Calculated properties

At the r2SCAN+rVV10 level, monoclinic P21/c ZrO2 (epitaxially strained to the (001) plane of the polar phase at -3% biaxial strain, in its own lowest-energy orientation) (remark: not checked against measurements) shows a mean static dielectric constant at fixed strain of 18.5, a zero-frequency out-of-plane permittivity, strain-clamped, with the long axis along the film normal and an in-plane twofold axis of 15.9, an ε_∞ (mean) of 4.93, a smallest eigenvalue of the static ε_r tensor at zero strain change of 15.7, a second-largest principal static permittivity at constant strain of 19.4 and a maximum principal static dielectric constant, strain-clamped of 20.5.
At the HSE06 level, monoclinic (P21/c) ZrO2 with Al on 12.5% of the cation sites and Mo on 6.25% of the cation sites (stress-free, one quasi-random Zr26Al4Mo2O64 cell) (remark: the monoclinic phase is strongly distorted) shows a mean static dielectric constant at fixed strain of 22.7, a smallest eigenvalue of the static ε_r tensor at zero strain change of 16.8, a second-largest principal static permittivity at constant strain of 23.2 and a maximum principal static dielectric constant, strain-clamped of 28.0.
According to PBEsol, tetragonal (P42/nmc) Hf0.5Zr0.5O2 with La on 12.5% of the cation sites and Ta on 12.5% of the cation sites (stress-free, one quasi-random Hf12Zr12La4Ta4O64 cell) (remark: the same calculation in r2SCAN+rVV10 missed its lab check; the tetragonal cell is distorted, and is tetragonal only on average) has a mean static dielectric constant at fixed strain of 34.6, a smallest eigenvalue of the static ε_r tensor at zero strain change of 30.6, a second-largest principal static permittivity at constant strain of 35.0 and a maximum principal static dielectric constant, strain-clamped of 38.4.
At the r²SCAN level, Hf0.5Zr0.5O2:Al (6.25 cat%) in the monoclinic P21/c phase with compensating V_O on 1.56% of sites (ε_xx = ε_yy = +2% referred to the polar phase's (111) plane, this phase's own lowest-energy orientation, one SQS realization, Hf15Zr15Al2O63) (remark: not checked against measurements) shows a mean static dielectric constant at fixed strain of 22.1, a static ε^S_33 in the film frame, long axis at ~55° and twofold axis at ~55° to the film normal, normal within the obtuse monoclinic angle of 19.7, an ε_∞ (mean) of 4.73, a smallest eigenvalue of the static ε_r tensor at zero strain change of 17.3, a second-largest principal static permittivity at constant strain of 20.8 and a maximum principal static dielectric constant, strain-clamped of 28.2.
At the LDA level, Mg-doped, O-deficient tetragonal ZrO2 (P42/nmc) with Mg on 3.12% of cation sites and compensating vacancies on 1.56% of O sites (ε_xx = ε_yy = +2% referred to the polar phase's (111) plane, this phase's own lowest-energy orientation, one SQS realization, Zr31MgO63) (remark: the same calculation in r2SCAN+rVV10 missed its lab check; the tetragonal cell is distorted, and is tetragonal only on average) shows a mean static dielectric constant at fixed strain of 38.9, a static ε^S_33 in the film frame, fourfold axis at ~55° to the film normal of 28.3, a smallest eigenvalue of the static ε_r tensor at zero strain change of 20.9, a second-largest principal static permittivity at constant strain of 37.3 and a maximum principal static dielectric constant, strain-clamped of 58.6.
According to LDA, monoclinic (P21/c) HfO2 with Gd on 6.25% of the cation sites and compensating vacancies on 1.56% of the O sites (stress-free, one quasi-random Hf30Gd2O63 cell) has a mean static dielectric constant at fixed strain of 17.2, a smallest eigenvalue of the static ε_r tensor at zero strain change of 14.4, a second-largest principal static permittivity at constant strain of 17.7 and a maximum principal static dielectric constant, strain-clamped of 19.5.
According to HSE06, polar orthorhombic (Pca21) HfO2 with Sr on 6.25% of the cation sites and compensating vacancies on 3.12% of the O sites, with the dopants filling adjacent cation planes in turn, normal to the polar phase's b axis (stress-free, Hf30Sr2O62 cell) has a mean static dielectric constant at fixed strain of 21.9, an ε_11^S (static, a = long axis) of 20.2, a low-frequency dielectric constant along [010], clamped cell of 22.0 and an ε_c at fixed strain (static, polar axis) of 23.5.
According to PBEsol, monoclinic Hf0.5Zr0.5O2 (P21/c) alloyed with Al and Ta at 6.25% and 6.25% of the metal sites, respectively (fully relaxed, single Hf14Zr14Al2Ta2O64 SQS) has a mean static dielectric constant at fixed strain of 19.8, a smallest eigenvalue of the static ε_r tensor at zero strain change of 16.4, a second-largest principal static permittivity at constant strain of 20.6 and a maximum principal static dielectric constant, strain-clamped of 22.4.
At the r2SCAN+rVV10 level, Sc+Nb co-substituted HfO2 with the tetragonal P42/nmc structure (cation-site fractions: 6.25% Sc, 6.25% Nb) (fully relaxed, single Hf28Sc2Nb2O64 SQS) (remark: this method missed its lab check; the tetragonal cell is distorted, and is tetragonal only on average; the cell is held, and may deform if free; linear only in small fields; functionals disagree widely) shows a mean static dielectric constant at fixed strain of 49.5, a smallest eigenvalue of the static ε_r tensor at zero strain change of 18.2, a second-largest principal static permittivity at constant strain of 59.9 and a maximum principal static dielectric constant, strain-clamped of 70.4.
According to r2SCAN+rVV10 with PBEsol's Born charges and ε∞, Ruddlesden-Popper Sr3Zr2O7 ((001) film at +2% biaxial strain, space group Cmc21, the ideal Ruddlesden-Popper cell's axes a ≤ b, single domain at 0 K and fixed strain) (remark: not checked against measurements; the cell is polar, so this may be a frozen ferroelectric's response) has a mean static relative permittivity of 32.8, an out-of-plane static κ of 17.1, a total (electronic + ionic) dielectric constant along a of 40.7, a static relative permittivity along the b axis of 40.7 and a total (ionic + electronic) dielectric constant in the c direction of 17.1.
At the LDA level, Al,Sc-codoped t-HfO2 (P42/nmc) with 6.25% Al and 6.25% Sc on the cation sublattice and 3.12% of O sites vacant for charge compensation (fully relaxed, single Hf28Al2Sc2O62 SQS) (remark: the same calculation in r2SCAN+rVV10 missed its lab check; the tetragonal cell is distorted, and is tetragonal only on average) shows a mean static dielectric constant at fixed strain of 27.0, a smallest eigenvalue of the static ε_r tensor at zero strain change of 22.5, a second-largest principal static permittivity at constant strain of 26.7 and a maximum principal static dielectric constant, strain-clamped of 31.7.
At the r²SCAN level, HfO2:Sr (3.12 cat%) in the monoclinic P21/c phase with compensating V_O on 1.56% of sites (ε_xx = ε_yy = +2% referred to the polar phase's (001) plane, this phase's own lowest-energy orientation, one SQS realization, Hf31SrO63) (remark: not checked against measurements) shows a mean static dielectric constant at fixed strain of 17.8, a low-frequency clamped dielectric constant normal to the film, long and twofold axes in-plane of 20.0, an ε_∞ (mean) of 4.48, a smallest eigenvalue of the static ε_r tensor at zero strain change of 15.1, a second-largest principal static permittivity at constant strain of 18.2 and a maximum principal static dielectric constant, strain-clamped of 20.1.
According to r²SCAN, Sc-doped, O-deficient tetragonal HfO2 (P42/nmc) with Sc on 6.25% of cation sites and compensating vacancies on 1.56% of O sites (ε_xx = ε_yy = 0% referred to the polar phase's (001) plane, this phase's own lowest-energy orientation, one SQS realization, Hf30Sc2O63) (remark: the same calculation in r2SCAN+rVV10 missed its lab check; the tetragonal cell is distorted, and is tetragonal only on average) has a mean static dielectric constant at fixed strain of 28.1, an out-of-plane static dielectric constant (constant strain, c axis in plane) of 33.0, a smallest eigenvalue of the static ε_r tensor at zero strain change of 18.8, a second-largest principal static permittivity at constant strain of 32.2 and a maximum principal static dielectric constant, strain-clamped of 33.3.
At the HSE06 level, Hf0.5Zr0.5O2:Ba (6.25 cat%) in the monoclinic P21/c phase with compensating V_O on 3.12% of sites (fully relaxed, single Hf15Zr15Ba2O62 SQS) shows a mean static dielectric constant at fixed strain of 18.9, a smallest eigenvalue of the static ε_r tensor at zero strain change of 16.2, a second-largest principal static permittivity at constant strain of 20.2 and a maximum principal static dielectric constant, strain-clamped of 20.4.
According to LDA, lanthanum-doped HfO2 in the polar Pca2_1 phase, La on 12.5% of cation sites with compensating V_O on 3.12% of O sites ((111) film, equibiaxial strain 0%, one SQS realization, cell contents Hf28La4O62) (remark: not checked against measurements; the polar phase is strongly distorted) has a mean static dielectric constant at fixed strain of 24.0, a through-thickness static dielectric constant at fixed strain of 22.8, an ε_∞ (mean) of 5.09, an ε_11^S (static, a = long axis) of 22.0, a low-frequency dielectric constant along [010], clamped cell of 24.8 and an ε_c at fixed strain (static, polar axis) of 25.4.
At the PBEsol level, polar orthorhombic (Pca21) HfO2 with Sn on 25% of the cation sites (stress-free, one quasi-random Hf24Sn8O64 cell) shows a mean static dielectric constant at fixed strain of 23.1, an ε_11^S (static, a = long axis) of 19.1, a low-frequency dielectric constant along [010], clamped cell of 24.4 and an ε_c at fixed strain (static, polar axis) of 25.8.